monoclinic HfO2 (space group P21/c), interstitial B, charge -1, atom: B with 1 O at 1.41 Å and 3 Hf at 2.31 to 2.42 Å, part of the defect | r²SCAN ΔSCF (remark: such values missed their lab check, which had only other elements) | B 1s core-level shift with respect to B_Hf in the -1 charge state -4.35 eV | initial-state contribution to the B 1s core-level shift relative to substitutional B on the Hf site in charge state -1 -2.65 eV | core-hole screening contribution to the B 1s binding-energy shift with respect to substitutional B_Hf with charge -1 -1.70 eV
gas-phase dissociation EtPO3H2 → CH3CH2P(O)OH + OH, parent molecule: ethylphosphonic acid | ωB97M-V//ωB97X-D3(BJ) (remark: not checked against measurements) | bond dissociation energy (BDE) at 0 K 5.12 eV
m-ZrO2, Te_O, 3-fold Zr-coordinated O site, mean distance 2.09 Å, total magnetic moment 0 μB for q = +8 and 1 μB for q = +7 | DD-r²SCAN (remark: it has rearranged away from the named sites; one charge is never the lowest (negative U); an unsure charge correction; one vibration describes it poorly; the host also self-traps holes; such barriers missed their lab check, and real ones can be far lower) | classical barrier for hole capture at charge state +7 (configuration-coordinate diagram) 0.00 eV | Marcus barrier height for hole trapping at the defect with charge +7 0.00 eV
Zr(NCO)4 → Zr(NCO)3 + NCO (gas phase) | PBE0-D3(BJ)//ωB97X-D3(BJ) (remark: not checked against measurements) | bond dissociation energy (BDE) at 0 K 5.11 eV
Sb on N's site in free-standing monolayer h-BN | r²SCAN+rVV10 (remark: the conduction band edge is a weakly bound state; such values missed their lab check) | transition level ε(+/0) measured down from the CBM 5.59 eV | transition level ε(0/-) measured down from the CBM 0.33 eV
antipolar orthorhombic (Pbca) ZrO2 doped with 6.25 cat.% Fe, charge-compensated by oxygen vacancies on 1.56% of the O sites, zero external stress, random alloy modelled by one Zr30Fe2O63 SQS | LDA (remark: not checked against measurements) | energy difference from the polar Pca2_1 phase, E − E(Pca2_1) -5.1 meV per formula unit
amorphous SiN:H containing 20 at.% hydrogen (modeled as Si44N62H26), one HF molecule, energetically preferred site in one glass model, centered 2.15 Å from the nearest atom of the unperturbed network, closest approach H–N at 1.58 Å, guest at rest | r²SCAN+rVV10 (remark: the glass is a bond-switching model; for the intact gas, which may also react with the glass) | highest harmonic normal-mode frequency of the gas species with the glass network fixed 2510 cm^-1 | rigid-host harmonic frequency ω of guest mode 2 (in descending order of frequency) 1020 cm^-1 | 3rd highest harmonic eigenfrequency of the guest with the glass immobilised 1000 cm^-1 | 4th highest harmonic frequency from the guest-only partial Hessian 240 cm^-1 | 5th highest harmonic frequency from the guest-only partial Hessian 130 cm^-1 | 6th highest harmonic frequency from the guest-only partial Hessian 70 cm^-1
reaction Mo(CH3NCH2)(N(CH3)2)3* → Mo(N(CH3)2)3* + CH3NCH2* on Mo(111) | rev-vdW-DF2 (remark: this method puts whole depositions too far uphill) | reaction energy relative to isolated adsorbed species, without coadsorbate interactions -2.35 eV
hcp Ti, Pd_Ti | PBEsol (remark: this method missed its lab check) | trace of the relaxation volume tensor -3.7 Å3 | slope of the defect formation energy versus biaxial strain in the (001) plane (tensile positive) 36 meV/% | strain coefficient of the formation energy for uniaxial stress along [100], tension positive 10 meV/%
amorphous In-Ga-Zn oxide (In:Ga:Zn = 2:2:1), Zn atom (bonded to 5 O; 2.30 Å from the defect) at interstitial H (charge -1; as a hydroxyl; nearest metals Zn at 2.3 Å, Zn at 2.4 Å, Ga at 2.7 Å, Zn at 2.7 Å and Ga at 2.7 Å) | r2SCAN (remark: such values missed their lab check; a learned potential made the glass; the structure isn't a minimum in HSE06; metals trap two of the electrons, and in HSE06 such forms are almost never as stable as charge +1) | C_Q(⁶⁷Zn) -33.3 MHz | quadrupolar asymmetry parameter ηQ 0.84
methyl-functionalized amorphous SiO2 (model of SiOCH) with 2.8 Si-CH3/nm² and 1.4 OH/nm², reaction O-H* + HfCp(NMe2)3 → O-Hf(C5H5)(NMe2)2* + HNMe2 (HfCp(NMe2)3 = (cyclopentadienyl)tris(dimethylamido)hafnium), A = 1.45 nm², P = 10 Pa | transition-state theory on HSE06-D3(BJ)//r²SCAN+rVV10 (remark: r2SCAN+rVV10 missed its lab check on sticking probabilities; one patch of a glass that a learned potential made; the slab may have a lower form) | log10 of the site-normalised net rate (s⁻¹) at 150 °C, parallel reactions not considered 4.1 | log10 of the site-normalised net rate (s⁻¹) at 250 °C, parallel reactions not considered 4.1 | log10 of the site-normalised net rate (s⁻¹) at 350 °C, parallel reactions not considered 3.8 | log10 of the site-normalised net rate (s⁻¹) at 450 °C, parallel reactions not considered 3.1
Ce-doped tetragonal Hf0.25Zr0.75O2 (P42/nmc) with 6.25% of the cation sites substituted, zero external stress, random alloy modelled by one Zr23Hf7Ce2O64 SQS | r²SCAN+rVV10 | effective coordination number of cerium 7.6 | mean bond length around Ce 2.292 Å | effective coordination number of zirconium 6.7 | mean bond length around Zr 2.159 Å | effective coordination number of hafnium 6.5 | mean bond length around Hf 2.140 Å
amorphous InGaZnO4 (a-InGaZnO4), O atom (bonded to 1 In, 1 Ga and 1 Zn; to 3 In, 1 Ga and 1 Zn without the defect; 2.39 Å from the defect) at an O vacancy (charge +2; the missing O was bonded to 2 In and 1 Zn; nearest metals Zn at 2.1 Å, In at 2.2 Å, In at 2.4 Å, Ga at 3.1 Å and Ga at 3.4 Å) | HSE06 on r²SCAN geometries (remark: such values missed their lab check; a learned potential made the glass) | ¹⁷O quadrupole coupling C_Q (eQV_zz/h) 3.28 MHz
antipolar orthorhombic (Pbca) HfO2 doped with 9.38 cat.% Sr, charge-compensated by oxygen vacancies on 4.69% of the O sites, zero external stress, random alloy modelled by one Hf29Sr3O61 SQS | r2SCAN (remark: not checked against measurements; the polar phase is strongly distorted) | energy difference from the polar Pca2_1 phase, E − E(Pca2_1) -57.3 meV per formula unit
Hf0.5Zr0.5O2 with the monoclinic P21/c structure and 6.25% cationic substitution by Ti, polar-phase (001) in-plane lattice, ε∥ = +1%, this phase in its lowest-energy epitaxial orientation, single quasirandom Hf15Zr15Ti2O64 supercell | LDA (remark: not checked against measurements) | mean static dielectric constant at fixed strain 20.2 | out-of-plane static permittivity at fixed strain, long axis along the film normal and twofold axis in plane 16.3 | mean high-frequency relative permittivity 5.30 | smallest principal value of εr^S (static) 15.9 | intermediate principal static dielectric constant (strain-clamped) 21.8 | highest principal static k value at fixed strain 23.0
ionizing collision of an electron with a free SnClBr2 molecule producing SnBr2 + Cl⁺ + 2e | ωB97M-V//ωB97X-D3(BJ) (remark: not checked against measurements) | thermodynamic threshold (T = 0 K) 14.94 eV
CH3NH2(ads) → CH3NH(ads) + H(ads) on the Ru(10-11) surface | rev-vdW-DF2 (remark: this method missed its lab check) | energy barrier for the surface reaction from the adsorbed initial state 0.87 eV | ETS relative to the gas-phase reactant -0.56 eV
3C-SiC (space group F-43m), I on C's site, charge +3, no free-carrier scattering | r²SCAN + T-matrix and Boltzmann transport (remark: this method missed its lab check on dopants that give free carriers; the defect's scattering is probably a little low; may not be converged in the phonon mesh) | lattice contribution to the thermal conductivity at 300 K with 1 × 10¹⁷ defects per cm³ 499 W m⁻¹ K⁻¹ | phonon heat conductivity for 1 × 10¹⁸ defects per cubic centimetre at 300 K 467 W m⁻¹ K⁻¹ | phonon thermal conductivity at 300 K and a defect density of 1 × 10¹⁹ cm⁻³ 361 W m⁻¹ K⁻¹ | lattice thermal conductivity κL (300 K, 1e20 defects/cm³) 172 W m⁻¹ K⁻¹
Sc-doped wurtzite AlN with Sc on 50% of cation sites, confined to alternate (0001) planes, unstrained single-domain Al24Sc24N48 supercell | HSE06 | piezoelectric coefficient d31 -8.0 pm/V | piezoelectric coefficient d15 -3.8 pm/V
gas-phase dissociative electron attachment e⁻ + Si(OEt)2 → Si(OEt)⁻ + OEt | B2GP-PLYP-D3(BJ)//ωB97X-D3(BJ) (remark: not checked against measurements; a structure keeps a stray imaginary mode) | thermodynamic threshold (T = 0 K) 4.38 eV
amorphous In-Ga oxide (In:Ga = 3:1), Ga atom (bonded to 4 O; 3.45 Å from the defect) at interstitial H (charge -1; as H on metal; nearest metals In at 1.8 Å, In at 2.0 Å, Ga at 3.3 Å, Ga at 3.4 Å and Ga at 3.5 Å) | HSE06 on r²SCAN geometries (remark: such values missed their lab check; a learned potential made the glass; usually not the lowest form at this charge; includes a lasting rearrangement of the glass) | nuclear quadrupole coupling constant C_Q of ⁷¹Ga -19.6 MHz
C54 TiSi2(001) roughened by a compact island of about half a monolayer of its own atoms, 157 Å² surface cell, with a the shortest axis and c the longest | PBEsol + Boltzmann transport (remark: the same calculation in r2SCAN missed its lab check on pure metals; the bare face reconstructs in this cell) | fraction of drift momentum lost in surface scattering, 1 - p (0 if specular) 0.751 | current-direction-averaged slope of film resistivity versus inverse thickness per surface, thick-film limit 12.40 μΩ cm nm | thickness-normalised excess resistivity Δρ·d for one surface of a thick film, current in the [100] direction 13.42 μΩ cm nm | thickness-normalised excess resistivity Δρ·d for one surface of a thick film, current in the [010] direction 11.36 μΩ cm nm
beta-Si3N4 (space group P63/m), C_Si | DD-RSH-CAM | shortest C–N bond length, q = +2 1.34 Å | distance of the C atom from the lattice site, charge +2 0.47 Å | shortest C–N bond length, q = +1 1.50 Å | distance of the C atom from the lattice site, charge +1 0.12 Å | shortest C–N bond length, q = -1 1.44 Å | distance of the C atom from the lattice site, charge -1 0.50 Å
Ge(100)-(2×1), with one H on each dimer atom, etch step (*Ge)2(*GeH)GeH + HF(g) + NH3(g) → (*Ge)2(*GeH)GeF + H2(g) + NH3(g) (HF replacing H, with NH3 as the proton's relay), 1.28 nm² cell | HSE06-D3(BJ)//r²SCAN+rVV10 with a CCSD(T) cluster correction (remark: r2SCAN+rVV10 missed its lab check on barriers) | Ea (from the adsorbed state) 1.58 eV | TS energy relative to isolated reactants 0.78 eV | E(TS) − E(adsorbed products) 1.46 eV
the gas-phase reaction AgCl(OH2) → AgCl + H2O | a collision-limit estimate on CCSD(T)//PBE0-D3(BJ) (remark: not checked against measurements) | upper limit of log10 k∞ (k∞ in s⁻¹) at 200 °C 8.0 | upper limit of log10 k∞ (k∞ in s⁻¹) at 300 °C 9.5 | upper limit of log10 k∞ (k∞ in s⁻¹) at 400 °C 10.5
CH2CHNH2 on Si-terminated NiSi2(111) | r²SCAN+rVV10//rev-vdW-DF2 (remark: the same calculation in rev-vdW-DF2 missed its lab check on binding energies) | G_ads (harmonic), 10 Pa, 200 °C 0.20 eV | G_ads (harmonic), 10 Pa, 300 °C 0.49 eV | G_ads (harmonic), 10 Pa, 400 °C 0.79 eV
gaseous BCl2Br⁺, doublet, cation of: bromodichloroborane | ωB97X-D3(BJ) | shortest B–Cl bond length (central atom to ligand) 1.665 Å | longest centre–ligand distance r_max(B–Cl) 1.727 Å | B–Br separation 1.963 Å | narrowest Br–B–Cl angle 98 degrees | widest angle at boron between B–Br and B–Cl bonds 128 degrees | angle Cl-B-Cl 134 degrees
gaseous RhCp(CO)(PF3) | PBE0-D3(BJ) | total dipole moment 2.97 D | highest occupied molecular orbital (HOMO) energy -6.15 eV | theoretical energy difference between the LUMO and the HOMO 4.89 eV | zero-point vibrational correction 272.6 kJ/mol | entropy at 298 K and standard pressure 462 J/(mol K) | harmonic wavenumber of the strongest infrared band 2112 cm^-1
Y/F co-substituted tetragonal HfO2 of space group P42/nmc, with Y on 12.5% of cation sites and F on 6.25% of anion sites, zero external stress, random alloy modelled by one Hf28Y4O60F4 SQS | r2SCAN (remark: not checked against measurements; the tetragonal cell is distorted, and is tetragonal only on average) | mean high-frequency relative permittivity 4.48
KNbO3 perovskite, coherently strained (001) film, biaxial ε∥ = -3%, P4mm symmetry, referred to pseudocubic axes with b ≥ a | r²SCAN+rVV10 (remark: not checked against measurements; the cell is polar, so this may be a frozen ferroelectric's response) | ionic dipole moment per unit volume from formal charges 36.3 μC cm⁻²
substitutional I on one Al site 4.0 Å below the Al-terminated Al3Ta(110) surface | BEEF-vdW on rescaled rev-vdW-DF2 geometries (remark: the same calculation in rev-vdW-DF2 missed its lab check on pure metals) | formation energy of substitutional I on the Al site relative to HI(g) − 1/2 H2(g) and Al(s) 4.81 eV
aqueous-phase Si–O cleavage of the borosilicate glass model SiF3–OB(OH)2 by the HF/H3O⁺ combination, associative mechanism, 3 additional explicit waters, preformed etchant complex at 1 mol/L | ωB97M-V/C-PCM//B3LYP-D4 (remark: this method missed its lab check) | overall free-energy barrier ΔG‡ (25 °C, largest climb from the reactants or any earlier minimum) 68.1 kJ/mol | common logarithm of the transition-state theory (TST) rate per bond per second with 1 molar pre-associated etchant at 25 °C 0.9